Relaxed structures from a DFT study of these cases:
- interstitial O in Al6Re (Cmcm)
- interstitial O next to a vacancy of Al in Al6Re (Cmcm)
- interstitial O next to a vacancy of Re in Al6Re (Cmcm)

They can include metastable forms and reference structures, such as a clean host or a free molecule. Learned potentials proposed many of the starting structures, and made any amorphous part.

A periodic cell (Al192ORe32), relaxed in r2SCAN:
225
Lattice="0 13.1501 -8.9985 0 13.1501 8.9985 15.1758 0 8.9985" pbc="T T T"
Al 1.37 14.515 -6.767
Re 0.001 10.143 -6.748
Al 0.011 12.28 -5.406
Al 1.328 9.847 -4.501
Al 2.469 13.178 -4.502
Al 5.119 13.178 -4.502
Al 1.326 16.422 -4.514
Al 3.794 17.394 -3.664
Al 0 7.445 -3.595
Al 3.794 10.72 -3.601
Al 7.621 14.016 -3.599
Al 1.369 5.211 -2.25
Al 2.422 8.495 -2.25
Al 5.166 8.495 -2.25
Re -0.001 9.58 -2.25
Al 1.367 11.779 -2.25
Al 6.221 11.779 -2.25
Al 8.965 11.776 -2.25
Re 3.794 12.832 -2.25
Al 2.345 14.975 -2.25
Al 5.243 14.975 -2.25
O 3.794 16.155 -2.25
Re 7.59 16.153 -2.25
Al 1.368 18.371 -2.25
Re 3.794 19.494 -2.25
Al 0 7.445 -0.904
Al 3.794 10.72 -0.899
Al 7.621 14.016 -0.9
Al 3.794 17.394 -0.836
Al 1.329 3.293 -0.005
Al 2.46 6.572 -0.001
Al 5.128 6.572 -0.001
Al 1.328 9.847 0.001
Al 6.26 9.847 0.001
Al 8.922 9.864 0.001
Al 10.055 13.136 0.004
Al 2.469 13.178 0.003
Al 5.119 13.178 0.003
Al 12.715 13.153 0
Al 1.326 16.422 0.015
Al 6.262 16.422 0.015
Al 8.921 16.45 -0.001
Al 2.456 19.779 -0.005
Al 5.132 19.779 -0.005
Al 1.329 23.008 0.002
Al 3.794 2.404 0.876
Al 7.595 5.702 0.899
Al 3.794 8.979 0.901
Al 11.381 8.991 0.904
Al 0.011 12.28 0.907
Al 7.577 12.28 0.907
Al 15.174 12.278 0.902
Al 11.379 15.566 0.904
Al 0.003 18.86 0.909
Al 7.585 18.86 0.909
Al 3.794 22.155 0.918
Al 3.794 15.589 0.965
Re 3.794 0.272 2.235
Re 7.59 3.569 2.249
Al 2.412 4.66 2.225
Al 5.176 4.66 2.225
Re 11.382 6.856 2.25
Al 1.366 7.939 2.239
Al 6.222 7.939 2.239
Re 0.001 10.143 2.249
Re 7.587 10.143 2.249
Al 2.423 11.227 2.249
Al 5.165 11.227 2.249
Al 10.01 11.229 2.249
Re 11.382 13.43 2.25
Al 8.961 14.516 2.247
Al 12.752 17.805 2.247
Re 3.794 19.998 2.242
Al 8.962 21.094 2.246
Re 3.794 6.848 2.257
Al 8.962 7.943 2.253
Al 12.754 11.229 2.25
Re 3.794 13.422 2.265
Al 1.37 14.515 2.268
Al 6.218 14.515 2.268
Al 13.802 14.516 2.253
Re 7.59 16.719 2.25
Al 2.412 17.811 2.274
Al 5.176 17.811 2.274
Al 10.011 17.805 2.252
Al 1.366 21.089 2.26
Al 6.222 21.089 2.26
Al 2.423 24.377 2.251
Al 5.165 24.377 2.251
Al 3.794 2.438 3.534
Al 0.003 5.71 3.59
Al 7.585 5.71 3.59
Al 3.794 9.005 3.581
Al 11.383 8.991 3.595
Al 7.59 12.278 3.597
Al 3.794 15.554 3.623
Al 11.384 15.566 3.595
Al 7.595 18.852 3.6
Al 3.794 22.129 3.598
Al 6.262 3.271 4.484
Al 8.921 3.3 4.5
Al 2.456 6.629 4.505
Al 5.132 6.629 4.505
Al 10.051 6.57 4.497
Al 12.713 6.581 4.5
Al 1.329 9.858 4.498
Al 6.259 9.858 4.498
Al 8.922 9.865 4.498
Al 13.842 9.864 4.498
Al 2.46 13.144 4.504
Al 5.128 13.144 4.504
Al 12.709 13.136 4.495
Al 10.048 13.153 4.499
Al 1.329 16.443 4.504
Al 6.259 16.443 4.504
Al 8.922 16.431 4.499
Al 13.843 16.45 4.5
Al 2.46 19.722 4.5
Al 5.128 19.722 4.5
Al 10.051 19.731 4.5
Al 12.713 19.72 4.497
Al 6.26 22.997 4.498
Al 8.922 23.014 4.498
Al 11.384 4.158 5.403
Al 7.597 7.449 5.403
Al 3.794 10.736 5.403
Al 11.381 10.733 5.404
Al 0.001 14.02 5.405
Al 7.587 14.02 5.405
Al 15.143 14.016 5.4
Al 3.794 17.321 5.404
Al 11.379 17.309 5.403
Al 7.588 20.596 5.404
Al 15.167 20.6 5.403
Al 11.382 23.883 5.404
Al 10.019 1.925 6.749
Al 12.756 1.918 6.749
Al 6.22 5.221 6.749
Al 8.962 5.205 6.749
Al 13.803 5.207 6.749
Re 11.383 6.295 6.749
Al 2.412 8.519 6.749
Al 5.176 8.519 6.749
Al 10.014 8.496 6.749
Al 12.753 8.496 6.749
Re 7.596 9.586 6.749
Al 1.369 11.783 6.749
Al 6.219 11.783 6.749
Al 8.961 11.787 6.749
Al 13.799 11.776 6.749
Re 3.794 12.871 6.749
Re 11.381 12.87 6.749
Al 2.421 15.071 6.749
Al 5.167 15.071 6.749
Al 10.008 15.069 6.749
Al 12.744 15.075 6.749
Re 0 16.158 6.749
Re 7.588 16.158 6.749
Re 15.173 16.153 6.749
Al 6.219 18.361 6.749
Al 8.961 18.357 6.749
Al 13.802 18.356 6.749
Re 11.381 19.445 6.749
Re 3.794 19.451 6.749
Al 10.01 21.647 6.749
Al 12.749 21.646 6.749
Re 7.589 22.73 6.749
Re 15.167 22.736 6.749
Re 11.383 26.02 6.749
Al 11.384 4.158 8.094
Al 7.597 7.449 8.094
Al 3.794 10.736 8.095
Al 11.381 10.733 8.094
Al 0.001 14.02 8.093
Al 7.587 14.02 8.093
Al 15.143 14.016 8.098
Al 3.794 17.321 8.094
Al 11.379 17.309 8.094
Al 7.588 20.596 8.094
Al 15.167 20.6 8.094
Al 11.382 23.883 8.094
Al 13.842 3.281 8.999
Al 10.051 6.57 9
Al 12.713 6.581 8.998
Al 6.259 9.858 9
Al 8.922 9.865 9
Al 13.842 9.864 8.999
Al 2.46 13.144 8.993
Al 5.128 13.144 8.993
Al 12.709 13.136 9.003
Al 10.048 13.153 8.999
Al 6.259 16.443 8.994
Al 8.922 16.431 8.999
Al 13.843 16.45 8.997
Al 10.051 19.731 8.998
Al 12.713 19.72 9
Al 13.842 23.016 9
Al 15.169 5.702 9.898
Al 11.383 8.991 9.903
Al 7.59 12.278 9.901
Al 11.384 15.566 9.903
Re 15.174 3.569 11.247
Re 11.382 6.856 11.248
Re 7.587 10.143 11.249
Al 10.01 11.229 11.249
Al 12.754 11.229 11.248
Re 11.382 13.43 11.248
Al 6.218 14.515 11.23
Al 13.802 14.516 11.245
Re 15.174 16.719 11.249
Al 10.011 17.805 11.245
Al 13.802 21.094 11.245
Al 13.802 7.943 11.251
Al 8.961 14.516 11.251
Al 12.752 17.805 11.251
Al 11.381 8.991 12.594
Al 7.577 12.28 12.591
Al 15.174 12.278 12.595
Al 11.379 15.566 12.594
Al 15.169 18.852 12.598
Al 13.842 9.865 13.496
Al 10.055 13.136 13.493
Al 12.715 13.153 13.497
Al 13.842 16.431 13.498
Al 13.803 11.787 15.747

A periodic cell (Al191ORe32), relaxed in r2SCAN:
224
Lattice="0 13.1501 -8.9985 0 13.1501 8.9985 15.1758 0 8.9985" pbc="T T T"
Al 1.434 14.4 -7.114
Re 0.016 10.137 -6.747
Al 0.004 12.322 -5.439
Al 1.332 9.863 -4.501
Al 2.45 13.222 -4.504
Al 5.126 13.19 -4.478
Al 1.331 16.38 -4.523
Al 3.791 10.77 -3.639
Al 7.6 14.012 -3.588
Al 3.785 17.308 -3.589
Al 1.375 5.236 -2.309
Al 2.427 8.501 -2.256
Al 5.166 8.503 -2.25
Al 1.375 11.783 -2.265
Al 6.217 11.783 -2.264
Al 8.963 11.782 -2.251
Re 0 16.154 -2.253
Al 1.375 18.355 -2.283
Re 3.792 12.874 -2.241
Al 2.423 15.074 -2.231
Al 5.167 15.075 -2.238
Re 7.592 16.157 -2.248
Re 3.797 19.447 -2.249
Re 0.001 22.738 -2.242
Al 0.001 20.561 -0.951
Al 0.019 7.429 -0.923
Al 3.798 10.718 -0.935
Al 0.002 14.029 -0.891
Al 7.587 14.018 -0.906
Al 3.798 17.312 -0.906
Al 1.336 3.486 -0.041
Al 2.46 6.518 -0.004
Al 5.125 6.572 -0.007
Al 1.328 9.87 -0.007
Al 6.261 9.861 -0.006
Al 8.922 9.869 -0.003
Al 2.463 13.135 -0.004
Al 5.125 13.15 -0.006
Al 10.047 13.143 -0.001
Al 12.694 13.227 -0.011
Al 6.263 16.44 0.002
Al 8.926 16.447 -0.001
Al 1.33 16.462 -0.007
Al 2.46 19.733 -0.004
Al 5.127 19.725 -0.001
Al 1.318 22.909 0.019
Al 3.775 2.381 0.885
Al 7.59 5.711 0.907
Al 3.791 8.982 0.882
Al 11.374 8.987 0.904
Al 14.992 12.219 0.9
Al 7.582 12.284 0.906
Al 3.795 15.576 0.908
Al 11.38 15.574 0.929
Al -0.001 18.873 0.917
Al 7.59 18.858 0.91
Al 3.813 22.142 0.882
Re 0.016 3.548 2.227
Al 5.163 4.65 2.239
Re 3.797 6.857 2.244
Al 1.372 7.933 2.23
Al 6.215 7.944 2.244
Al 8.96 7.943 2.249
Re 0.001 10.14 2.248
Re 7.588 10.143 2.247
Al 2.425 11.225 2.226
Al 5.166 11.227 2.235
Re 3.794 13.429 2.233
Al 1.372 14.521 2.223
Re 7.594 16.72 2.25
Al 5.168 17.804 2.244
Al 12.766 17.794 2.234
Re 3.799 20.007 2.245
Al 6.22 21.093 2.246
Al 2.425 24.431 2.243
Al 5.146 24.378 2.248
Re 3.852 0.292 2.339
Re 7.598 3.577 2.251
Al 2.423 4.66 2.293
Re 11.382 6.854 2.254
Al 9.997 11.23 2.25
Al 12.728 11.213 2.259
Re 11.354 13.427 2.257
Al 6.217 14.516 2.255
Al 8.957 14.518 2.252
Al 2.429 17.803 2.259
Al 10.016 17.804 2.265
Al 1.374 21.081 2.262
Al 8.961 21.098 2.251
Al 13.809 14.503 2.365
Al 3.794 2.458 3.564
Al 0.016 5.663 3.625
Al 7.586 5.713 3.593
Al 3.791 9.006 3.568
Al 11.39 8.991 3.601
Al 0.005 12.286 3.574
Al 7.587 12.285 3.591
Al 3.804 15.551 3.605
Al 11.394 15.552 3.609
Al 0.01 18.847 3.601
Al 7.593 18.855 3.597
Al 3.793 22.153 3.576
Al 6.259 3.294 4.5
Al 8.92 3.29 4.5
Al 2.467 6.598 4.497
Al 5.124 6.58 4.498
Al 10.05 6.58 4.504
Al 12.712 6.554 4.5
Al 1.341 9.854 4.491
Al 6.259 9.861 4.5
Al 8.917 9.854 4.501
Al 13.849 9.918 4.506
Al 2.469 13.148 4.463
Al 5.123 13.107 4.484
Al 12.695 13.094 4.504
Al 10.038 13.159 4.507
Al 1.339 16.428 4.481
Al 6.26 16.442 4.496
Al 8.917 16.422 4.503
Al 13.851 16.44 4.492
Al 2.474 19.748 4.491
Al 5.132 19.736 4.492
Al 10.054 19.73 4.5
Al 12.715 19.701 4.496
Al 6.261 23.011 4.498
Al 8.921 23.026 4.496
Al 11.383 4.154 5.409
Al 7.583 7.44 5.414
Al 15.167 7.466 5.385
Al 3.822 10.682 5.445
Al 11.364 10.721 5.424
Al 7.567 14.008 5.415
Al 15.142 13.989 5.437
Al 3.792 17.322 5.382
Al 11.379 17.304 5.402
Al 7.595 20.6 5.399
Al 15.173 20.627 5.363
Al 11.39 23.874 5.426
Al 10.012 1.919 6.75
Al 12.76 1.921 6.721
Al 6.217 5.208 6.747
Al 2.427 8.496 6.728
Al 12.754 8.499 6.734
Al 1.434 11.767 6.665
Re 3.809 12.867 6.663
Al 2.429 15.049 6.727
Al 5.145 15.068 6.738
Al 12.745 15.069 6.739
Re 0.024 16.173 6.729
Re 7.577 16.154 6.749
Al 6.221 18.365 6.738
Al 8.96 18.353 6.746
Al 13.803 18.35 6.738
Re 11.384 19.442 6.748
Re 3.803 19.451 6.737
Al 12.755 21.646 6.728
Re 7.595 22.731 6.747
Re 11.375 26.02 6.742
Al 8.964 5.206 6.752
Al 13.806 5.205 6.761
Re 11.387 6.293 6.753
Al 5.161 8.506 6.771
Al 10.009 8.492 6.764
Re 7.591 9.579 6.751
Re 15.174 9.583 6.754
Al 6.197 11.779 6.791
Al 8.943 11.791 6.751
Al 13.798 11.779 6.781
Re 11.372 12.866 6.754
Al 9.993 15.061 6.763
Al 10.014 21.647 6.753
Al 11.408 4.15 8.099
Al 7.592 7.448 8.1
Al 11.38 10.738 8.108
Al 7.525 14.018 8.103
Al 3.82 17.298 8.069
Al 11.38 17.304 8.091
Al 7.588 20.593 8.088
Al 11.402 23.903 8.113
Al 3.708 10.846 8.169
Al 13.865 3.209 8.999
Al 10.055 6.56 9.004
Al 12.715 6.613 8.997
Al 13.841 9.831 9.003
Al 6.244 9.86 8.992
Al 8.91 9.881 9
Al 10.026 13.149 9
Al 4.918 13.174 8.995
Al 12.697 13.165 8.998
Al 8.914 16.432 8.997
Al 13.843 16.435 8.991
Al 6.255 16.455 9.001
Al 10.053 19.72 8.998
Al 12.716 19.739 8.998
Al 13.841 22.957 9.004
O 0.993 13.441 9.354
Al 15.151 5.73 9.943
Al 11.371 8.996 9.911
Al 7.518 12.289 9.897
Al 15.161 12.268 9.89
Al 11.375 15.573 9.91
Re 7.58 10.149 11.245
Al 9.994 11.241 11.239
Al 12.746 11.228 11.235
Re 11.377 13.433 11.244
Al 6.216 14.532 11.22
Re 15.174 16.721 11.236
Al 10.012 17.806 11.248
Al 12.753 17.804 11.24
Re 11.387 6.855 11.251
Al 13.804 7.946 11.287
Al 8.951 14.513 11.251
Al 13.799 14.519 11.262
Al 13.802 21.096 11.275
Al 11.386 8.997 12.599
Al 7.569 12.293 12.582
Al 11.382 15.562 12.598
Al 13.848 9.905 13.506
Al 10.052 13.138 13.494
Al 12.712 13.126 13.499
Al 13.847 16.451 13.489
Al 15.172 14.026 14.376
Al 13.832 11.82 15.826
Al 15.173 14.037 17.014

A periodic cell (Al191ORe32), relaxed in r2SCAN:
224
Lattice="0 13.1501 -8.9985 0 13.1501 8.9985 15.1758 0 8.9985" pbc="T T T"
Re 0.015 10.152 -6.731
Al 1.38 14.52 -6.704
Al 1.182 10.033 -4.464
Al 5.079 13.009 -4.476
Al 2.469 13.078 -4.467
Al 1.329 16.465 -4.494
O 2.771 9.368 -4.137
Al 0.005 14.015 -3.586
Al 7.56 14.028 -3.622
Al 3.794 17.304 -3.578
Al 0.008 20.603 -3.601
Al 2.466 8.574 -2.484
Al 6.137 11.714 -2.316
Al 8.934 11.801 -2.264
Al 2.422 15.066 -2.256
Al 5.157 15.057 -2.251
Re 3.794 19.447 -2.252
Al 1.377 5.202 -2.202
Al 5.212 8.465 -2.184
Al 1.407 11.756 -2.23
Re 3.783 12.893 -2.229
Re 7.578 16.154 -2.247
Al 1.37 18.364 -2.228
Re 0.004 22.734 -2.245
Al 3.803 10.628 -1.127
Al 0.013 7.447 -0.898
Al 0.007 14.012 -0.913
Al 7.558 13.985 -0.942
Al 3.786 17.315 -0.896
Al 1.335 3.253 0.009
Al 2.474 6.624 -0.013
Al 5.124 6.572 0.002
Al 1.351 9.816 -0.027
Al 6.259 9.891 -0.006
Al 8.917 9.877 -0.002
Al 2.476 13.14 -0.001
Al 5.112 13.084 -0.005
Al 12.705 13.138 -0.001
Al 10.043 13.161 -0.006
Al 1.325 16.425 -0.002
Al 6.256 16.444 0
Al 8.914 16.406 0.002
Al 5.124 19.721 0.001
Al 2.466 19.755 -0.004
Al 1.328 22.959 -0.003
Al 3.807 2.426 0.948
Al 0.019 5.699 0.902
Al 7.582 5.694 0.895
Al 3.814 9.047 0.901
Al 11.382 8.99 0.893
Al 0.01 12.28 0.904
Al 7.591 12.306 0.93
Al 15.171 12.262 0.86
Al 3.802 15.558 0.899
Al 11.382 15.57 0.907
Al 7.591 18.842 0.893
Al 0.008 18.854 0.895
Al 3.819 22.151 0.948
Al 2.411 24.412 2.073
Al 2.426 4.66 2.228
Al 5.162 4.661 2.248
Re 11.378 6.858 2.248
Al 6.211 7.95 2.242
Al 8.954 7.942 2.239
Re 7.59 10.146 2.248
Al 2.424 11.228 2.237
Al 10.006 11.235 2.246
Al 12.749 11.229 2.248
Re 11.38 13.434 2.248
Al 6.21 14.514 2.238
Al 13.798 14.529 2.226
Al 2.431 17.788 2.197
Al 10.01 17.804 2.245
Re 3.797 19.997 2.245
Al 1.393 21.093 2.243
Al 6.244 21.081 2.217
Al 8.976 21.088 2.24
Re 3.795 0.27 2.263
Re 0 3.569 2.255
Re 7.585 3.567 2.258
Re 3.795 6.868 2.25
Al 1.379 7.949 2.255
Re 0.004 10.145 2.254
Al 5.165 11.232 2.272
Re 3.793 13.429 2.254
Al 1.376 14.523 2.251
Al 8.958 14.518 2.265
Re 7.588 16.716 2.254
Al 5.169 17.805 2.254
Al 12.756 17.804 2.261
Al 5.158 24.33 2.292
Al 15.142 12.343 3.537
Al 3.796 2.382 3.643
Al 7.588 5.72 3.582
Al 3.788 9.004 3.59
Al 11.356 9.004 3.578
Al -0.001 12.288 3.588
Al 7.578 12.273 3.61
Al 3.782 15.574 3.584
Al 11.375 15.57 3.594
Al 7.58 18.863 3.585
Al 3.982 22.158 3.645
Al 6.257 3.323 4.509
Al 8.918 3.282 4.504
Al 2.466 6.564 4.495
Al 5.125 6.579 4.498
Al 10.047 6.575 4.5
Al 12.705 6.602 4.505
Al 13.792 9.808 4.5
Al 1.333 9.89 4.503
Al 6.257 9.853 4.499
Al 8.915 9.861 4.497
Al 2.466 13.129 4.5
Al 10.049 13.146 4.498
Al 5.123 13.166 4.504
Al 12.706 13.171 4.502
Al 6.26 16.413 4.498
Al 8.919 16.449 4.504
Al 13.845 16.422 4.501
Al 1.337 16.494 4.499
Al 2.479 19.549 4.464
Al 10.055 19.716 4.497
Al 12.716 19.739 4.501
Al 5.122 19.76 4.499
Al 6.273 22.994 4.495
Al 8.924 23.003 4.491
Al 11.382 4.158 5.401
Al 7.585 7.432 5.422
Al 15.165 7.418 5.446
Al 3.803 10.728 5.422
Al 11.374 10.726 5.413
Al 0.01 14.028 5.397
Al 7.59 14.023 5.406
Al 3.822 17.272 5.446
Al 11.386 17.31 5.403
Al 7.612 20.578 5.42
Al 11.378 23.881 5.402
Al 10 1.912 6.741
Al 12.751 1.922 6.748
Al 13.806 5.212 6.738
Al 2.428 8.497 6.724
Re 7.588 9.582 6.744
Al 6.214 11.783 6.745
Al 8.958 11.784 6.747
Re 11.378 12.871 6.748
Al 2.423 15.071 6.723
Al 10.01 15.073 6.746
Re 0 16.159 6.749
Al 13.805 18.357 6.742
Re 3.79 19.438 6.738
Al 12.754 21.651 6.747
Re 7.614 22.726 6.747
Re 11.383 26.02 6.746
Al 6.216 5.214 6.764
Al 8.955 5.202 6.759
Re 11.373 6.287 6.752
Al 5.166 8.499 6.777
Al 10.008 8.494 6.75
Al 12.741 8.483 6.785
Re 15.133 9.579 6.758
Al 1.375 11.788 6.768
Al 13.807 11.794 6.754
Re 3.796 12.869 6.756
Al 5.169 15.062 6.776
Al 12.754 15.071 6.753
Re 7.587 16.157 6.755
Re 15.174 16.16 6.75
Al 6.216 18.362 6.755
Al 8.961 18.357 6.755
Re 11.387 19.444 6.751
Al 10.018 21.641 6.751
Al 11.374 4.146 8.086
Al 7.586 7.461 8.114
Al 3.778 10.741 8.121
Al 11.388 10.737 8.097
Al 7.589 14.013 8.091
Al 3.787 17.32 8.126
Al 11.383 17.304 8.091
Al 7.588 20.606 8.11
Al 15.168 20.588 8.082
Al 11.374 23.885 8.087
Al 13.846 3.303 8.997
Al 10.054 6.576 8.997
Al 12.716 6.552 9
Al 6.266 9.881 9.004
Al 8.928 9.87 8.989
Al 13.852 9.882 9.008
Al 5.128 13.145 9.017
Al 12.715 13.148 9
Al 2.463 13.209 8.992
Al 10.052 13.158 8.999
Al 6.257 16.437 9.009
Al 8.919 16.433 9.004
Al 13.844 16.438 8.999
Al 10.054 19.714 8.999
Al 12.715 19.725 8.999
Al 13.839 23.013 9.001
Al 11.394 8.99 9.896
Al 7.583 12.292 9.918
Al 11.381 15.571 9.905
Re 11.388 6.854 11.246
Al 13.811 7.943 11.244
Re 7.633 10.14 11.226
Al 10.021 11.233 11.244
Al 12.756 11.231 11.247
Re 11.384 13.436 11.249
Re 15.171 16.723 11.247
Al 13.809 21.099 11.232
Al 6.212 14.503 11.312
Al 8.96 14.519 11.251
Al 13.807 14.52 11.251
Al 10.007 17.805 11.252
Al 12.75 17.807 11.251
Al 15.174 5.712 12.588
Al 11.39 8.996 12.586
Al 7.588 12.256 12.601
Al 11.386 15.572 12.592
Al 15.153 18.877 12.575
Al 13.848 9.858 13.497
Al 10.051 13.16 13.499
Al 12.714 13.154 13.498
Al 13.849 16.436 13.498
Al 13.805 11.784 15.742
Al 15.165 14.027 17.083

A periodic cell (Al191ORe32), relaxed in r2SCAN:
224
Lattice="0 13.1501 -8.9985 0 13.1501 8.9985 15.1758 0 8.9985" pbc="T T T"
Al 0.008 12.289 -8.086
Al 1.38 14.509 -6.683
Al 1.359 9.856 -4.506
Al 2.493 13.029 -4.471
Al 5.095 13.029 -4.471
Al 1.326 16.486 -4.493
Al 0.028 14.037 -3.617
Al 7.56 14.037 -3.617
Al 3.794 17.32 -3.586
Al 0.002 20.59 -3.585
Al 2.367 8.423 -2.324
Al 5.221 8.423 -2.324
Re -0.001 9.573 -2.253
Al 1.431 11.756 -2.292
Al 6.157 11.756 -2.292
Al 8.935 11.793 -2.262
Al 2.42 15.096 -2.264
Al 5.168 15.096 -2.264
Re 3.794 19.455 -2.252
Re -0.001 22.735 -2.25
Al 1.372 5.194 -2.245
O 3.794 9.497 -2.206
Re 3.794 12.956 -2.23
Re 7.591 16.165 -2.25
Al 1.369 18.368 -2.226
Al 3.794 10.781 -0.988
Al 0.014 14.003 -0.935
Al 7.574 14.003 -0.935
Al 3.794 17.324 -0.899
Al 1.33 3.252 0.011
Al 2.477 6.607 -0.013
Al 5.111 6.607 -0.013
Al 1.329 9.855 0.008
Al 6.259 9.855 0.008
Al 8.913 9.878 -0.006
Al 12.71 13.147 0.001
Al 2.464 13.186 -0.007
Al 5.124 13.186 -0.007
Al 10.046 13.152 -0.002
Al 1.328 16.429 0.001
Al 6.26 16.429 0.001
Al 8.919 16.431 0.002
Al 2.467 19.748 -0.002
Al 5.121 19.748 -0.002
Al 1.328 23.014 0.003
Al 0.018 5.701 0.895
Al 7.57 5.701 0.895
Al 11.38 8.995 0.9
Al 0 12.305 0.924
Al 7.588 12.305 0.924
Al 3.794 15.577 0.909
Al 11.385 15.568 0.902
Al 0.006 18.852 0.894
Al 7.582 18.852 0.894
Al 3.794 2.436 0.975
Al 3.794 9.061 0.957
Al 3.794 22.17 0.97
Al 2.429 4.657 2.241
Al 5.159 4.657 2.241
Re 11.38 6.858 2.246
Al 8.961 7.947 2.24
Re 15.162 10.144 2.244
Re 7.592 10.15 2.25
Al 10.011 11.233 2.248
Re 3.794 13.427 2.246
Re 11.382 13.435 2.25
Al 13.806 14.52 2.247
Al 2.426 17.808 2.24
Al 5.162 17.808 2.24
Al 10.009 17.807 2.244
Al 12.756 17.808 2.25
Re 3.794 20.002 2.235
Al 1.39 21.106 2.249
Al 6.198 21.106 2.249
Al 8.955 21.086 2.239
Al 2.426 24.358 2.245
Al 5.161 24.358 2.245
Re 3.794 0.266 2.264
Re 0.004 3.571 2.253
Re 7.584 3.571 2.253
Re 3.794 6.863 2.255
Al 1.374 7.949 2.255
Al 6.213 7.949 2.255
Al 2.411 11.243 2.281
Al 5.177 11.243 2.281
Al 12.751 11.234 2.254
Al 1.369 14.517 2.252
Al 6.219 14.517 2.252
Al 8.963 14.525 2.256
Re 0.002 16.722 2.252
Re 7.586 16.722 2.252
Al 7.593 5.721 3.581
Al 3.794 8.993 3.613
Al 11.389 8.995 3.59
Al 7.594 12.279 3.606
Al 15.169 12.277 3.596
Al 3.794 15.564 3.582
Al 11.378 15.575 3.59
Al 0.01 18.869 3.576
Al 7.578 18.869 3.576
Al 3.794 2.357 3.676
Al 3.794 22.205 3.718
Al 6.262 3.336 4.506
Al 8.922 3.283 4.498
Al 2.46 6.571 4.499
Al 5.128 6.571 4.499
Al 10.05 6.588 4.499
Al 12.709 6.561 4.493
Al 1.325 9.872 4.504
Al 6.263 9.872 4.504
Al 8.925 9.85 4.498
Al 13.861 9.859 4.496
Al 2.462 13.151 4.505
Al 5.125 13.151 4.505
Al 10.056 13.156 4.499
Al 12.717 13.168 4.501
Al 1.327 16.418 4.497
Al 6.261 16.418 4.497
Al 8.921 16.448 4.501
Al 13.842 16.434 4.498
Al 10.054 19.711 4.493
Al 12.714 19.738 4.499
Al 2.477 19.755 4.487
Al 5.111 19.755 4.487
Al 6.229 23.006 4.492
Al 8.903 23.009 4.496
Al 11.379 4.157 5.406
Al 7.586 7.44 5.414
Al 15.145 7.43 5.406
Al 3.794 10.742 5.412
Al 11.394 10.734 5.4
Al -0.001 14.022 5.404
Al 7.589 14.022 5.404
Al 3.794 17.277 5.404
Al 11.384 17.307 5.406
Al 7.619 20.58 5.406
Al 11.369 23.884 5.4
Al 10.004 1.918 6.747
Al 12.749 1.922 6.75
Re 11.382 6.294 6.748
Al 2.421 8.498 6.745
Al 5.167 8.498 6.745
Al 12.75 8.497 6.749
Re 7.589 9.584 6.748
Al 8.965 11.781 6.741
Al 13.828 11.793 6.736
Re 11.385 12.87 6.747
Al 10.015 15.072 6.75
Al 12.76 15.068 6.747
Re 15.173 16.165 6.749
Re 3.794 19.381 6.74
Re 11.382 19.444 6.748
Al 10.014 21.647 6.749
Re 7.589 22.723 6.745
Re 11.379 26.02 6.747
Al 6.219 5.218 6.773
Al 8.961 5.212 6.75
Al 13.803 5.202 6.752
Al 10.011 8.497 6.752
Al 1.372 11.786 6.757
Al 6.216 11.786 6.757
Re 3.794 12.868 6.759
Al 2.421 15.061 6.751
Al 5.167 15.061 6.751
Re 7.591 16.152 6.753
Al 6.216 18.344 6.754
Al 8.96 18.352 6.752
Al 13.803 18.362 6.75
Al 12.752 21.647 6.752
Al 11.38 4.157 8.093
Al 15.17 7.444 8.094
Al 7.592 7.454 8.101
Al 3.794 10.726 8.101
Al 11.393 10.732 8.087
Al 7.593 14.009 8.087
Al 3.794 17.271 8.102
Al 11.384 17.307 8.093
Al 7.594 20.595 8.094
Al 15.172 20.604 8.101
Al 11.371 23.882 8.087
Al 13.845 3.289 9.002
Al 10.053 6.575 8.997
Al 12.714 6.565 8.999
Al 6.26 9.864 9.002
Al 8.924 9.874 8.996
Al 13.851 9.878 8.993
Al 10.053 13.147 9
Al 2.464 13.164 9.012
Al 5.124 13.164 9.012
Al 12.718 13.152 8.996
Al 6.258 16.402 9.01
Al 8.919 16.439 9.002
Al 13.845 16.431 9
Al 10.049 19.716 8.999
Al 12.711 19.726 8.997
Al 13.84 23.024 8.996
Al 11.384 8.995 9.899
Al 7.58 12.289 9.911
Al 11.379 15.568 9.901
Re 11.383 6.858 11.245
Al 13.803 7.947 11.239
Re 7.602 10.144 11.242
Re 15.172 10.15 11.248
Al 12.752 11.233 11.246
Re 11.381 13.435 11.248
Al 8.958 14.52 11.246
Al 10.007 17.808 11.248
Al 12.755 17.807 11.242
Al 13.808 21.086 11.237
Al 10.013 11.234 11.253
Al 6.208 14.509 11.314
Al 13.801 14.525 11.255
Al 15.17 5.721 12.579
Al 11.374 8.995 12.588
Al 7.595 12.277 12.595
Al 15.17 12.279 12.604
Al 11.386 15.575 12.589
Al 13.839 9.85 13.496
Al 10.047 13.168 13.5
Al 12.707 13.156 13.497
Al 13.843 16.448 13.5
Al 13.799 11.781 15.739
Re 15.172 16.152 15.751
Al 15.17 14.009 17.086
